{"formula": "SmNi2Si3", "sg": "#191", "xc": "PET-OMat-S (machine-learned potential)", "volume [Å³/atom]": 14.5}